DFT-r2SCAN gives Ta₃Cr₂Ru intermetallic in P4/mmm a magnetic moment of 0.1 μB per atom.

DFT-r2SCAN predicts that ZrRhIr2 in P4/mmm has a mean Bader charge (Zr) of 1.83 e, a mean Bader charge (Rh) of -0.39 e and a mean Bader charge (Ir) of -0.72 e.

DFT-r2SCAN predicts that Ti₅Si₂Sb₂ in Cmce has a bulk modulus of 122 GPa.

DFT-r2SCAN predicts that PdPtCuAl in F-43m has a calculated band gap of 0.0 eV.

r2SCAN+rVV10 predicts that BaPdTe in I41md has a bulk modulus of 59 GPa.

r2SCAN+rVV10 predicts that C₁₂H₈N₂O₄Zn in Fdd2 has a shear modulus of 7.9 GPa, a Young's modulus of 20.5 GPa, a Poisson ratio of 0.29, a density of 1.87 g/cm³, a hydrostatic bulk modulus of 13.8 GPa and a universal anisotropy index of 4.6.

DFT-r2SCAN predicts that Y₂MnRh₃Ge₄ (yttrium manganese rhodium germanide) in P4̄m2 has a nearest neighbours (Rh–Ge) of 2.42 Å, a nearest neighbours (Mn–Ge) of 2.53 Å and a nearest neighbours (Y–Ge) of 3.16 Å.

r2SCAN+rVV10 predicts that Cs₃P₂Cl₉ in P3̄m1 has a formation energy of -1.5 eV per atom.

r2SCAN+rVV10 predicts that ordered BaTe₀.₅S₀.₅ in Pmmn has an energy above hull of 40 meV/atom, a cohesive energy of 4.75 eV/atom, a density of 4.77 g/cm³ and a formation energy with spin-orbit coupling of -2.239 eV/atom.

DFT-r2SCAN predicts that SrTaTeO6 in P-31c has a field gradient Vzz (Sr) of -0.68 ×10²¹ V/m², a field gradient's asymmetry (Sr) of 0.00, a quadrupole coupling size (Sr) of 5.01 MHz, a highest NQR line (Sr) of 0.835 MHz, a field gradient Vzz (Ta) of 4.80 ×10²¹ V/m² and a field gradient's asymmetry (Ta) of 0.00.

DFT-r2SCAN predicts that YbGa2 in P6/mmm has a field gradient Vzz (Ga) of 4.73 ×10²¹ V/m², a field gradient's asymmetry (Ga) of 0.00, a quadrupole coupling size (Ga) of 19.5 MHz and a highest NQR line (Ga) of 9.77 MHz.

DFT-r2SCAN predicts that Ti₃Mn₂In intermetallic in P4/mmm has a unscreened plasma energy of free electrons of 2.69 eV, a least unscreened plasma energy over polarisations of 1.28 eV, a lowest plasmon of 14.69 eV, a sunlight absorbed by an opaque piece of 43 %, a daylight through a 10 nm film of 11 % and a width of hyperbolic range of 0.05 eV.